Computed values

crystal & space group & system & functional & remark & result \\
\hline
surface reaction WO$_{2}$Br$_{2}$_ads → WOBr$_{2}$_ads + O_ads on single-crystal W(110) & - & - & harmonic transition-state theory on RPBE//rev-vdW-DF2 & the barrier may be far too high, as the path may not begin at the reactant's lowest pose; no saddle, as the path falls straight to the products; further bonds break past the saddle & lg(k$_{rev}$/s⁻¹) at 300 °C, site-normalised, unit coverages 6.6; log10 of the reaction probability per incident gas molecule at 300 °C 0.0 \\
a-InGaZnO$_{4}$ (cooling rate 270 K/ps) & - & O atom (bonded to 1 In, 1 Ga and 1 Zn; 2.55 Å from the defect) at interstitial H (charge -1; as H on metal; nearest metals Ga at 1.6 Å, Zn at 2.3 Å, Zn at 2.5 Å, In at 3.1 Å and Ga at 3.1 Å) & DFT-r2SCAN & not checked against measurements; a learned potential made the glass; usually not the lowest form at this charge; without the cell's charged background, about 0.2 eV higher per unit of positive charge; with the core hole its sign may differ & initial-state O 1s core-level binding energy shift relative to the O average in the defect-free film -0.71 eV; ΔE$_{B}$(O 1s, initial state) with respect to the same site in the defect-free cell -0.54 eV \\
gas-phase dissociative electron attachment e⁻ + SiEt3Cl → SiEt2Cl⁻ + C2H5 & - & - & PBE0-D3(BJ)//ωB97X-D3(BJ) & not checked against measurements & reaction threshold energy from thermochemistry at 0 K 2.16 eV \\
amorphous HfO$_{2}$ surface with an OH density of 6.7 nm⁻² & - & full inhibitor layer of iodoethane (bound by EtI → C2H5* + I*), in-plane cell area 1.19 nm², areal density of 1.7 molecules/nm² & r2SCAN+rVV10 & one patch of a glass that a learned potential made & slab HOMO energy vs. vacuum -6.00 eV; vacuum-referenced conduction band minimum (CBM) of the slab -2.25 eV \\
chlorine-passivated Si(100)-2×1 surface with a single Cl on every dimer atom & - & N atom (bonded to H and 2 C) of intact adsorbed imidazole, at a coverage of 0.85/nm² & r2SCAN on r2SCAN+rVV10 geometries & a bond of the surface opens; less sure, as electrons probably drifted into a level that the hole pulls down & N Bader charge (core-hole state, incl. hole charge) -1.26 e; extra electrons in the adsorbate's Bader volumes with the core hole relative to the ground state (overestimate of charge transfer) 0.27 \\
ruthenium monoaluminide (RuAl) & Pm$\bar{3}$m, cubic & V_Al–S complex & RPBE on rescaled r2SCAN geometries & not checked against measurements; the lone vacancy reconstructs, with one Ru atom moved from its own site to a site of Al & base-10 logarithm of the number of vacancies per host atom needed to bind half of the sulfur atoms at 100 °C -64.9; base-10 logarithm of the number of vacancies per host atom needed to bind half of the sulfur atoms at 400 °C -35.9; base-10 logarithm of the number of vacancies per host atom needed to bind half of the sulfur atoms at 800 °C -22.5 \\
step in which adsorbed CH$_{3}$C(CH$_{2}$)(CH$_{3}$)NH$_{2}$ and adsorbed O react to give adsorbed CH$_{3}$C(CH)(CH$_{3}$)NH$_{2}$ and adsorbed OH on Ru(0001) & - & - & harmonic transition-state theory on optB88-vdW//rev-vdW-DF2 & the same calculation in rev-vdW-DF2 missed its lab check on barriers & log10 of the forward rate constant in s⁻¹ at 200 °C, per site at unit coverages -0.7; log10 of the forward rate constant in s⁻¹ at 300 °C, per site at unit coverages 1.7; log10 of the forward rate constant in s⁻¹ at 400 °C, per site at unit coverages 3.5; lg(k$_{rev}$/s⁻¹) at 300 °C, site-normalised, unit coverages 4.6 \\
adsorbed NbCl$_{5}$ on the Si$_{0.5}$Ge$_{0.5}$(100)-2×1 surface with singly H-terminated dimers (one H per dimer atom) & - & molecular adsorbate, areal density 0.82 nm⁻² & r2SCAN+rVV10 & one random arrangement of the alloy & surface deformation energy 0.10 eV; adsorbate deformation energy 0.17 eV; interaction energy of the strained adsorbate and surface in the distortion/interaction analysis -1.05 eV; ΔE$_{c}$,nl on adsorption (nonlocal dispersion term) -0.44 eV; adsorption-induced change in zero-point energy 0.01 eV; highest harmonic wavenumber of the adsorbate 421 cm^-1 \\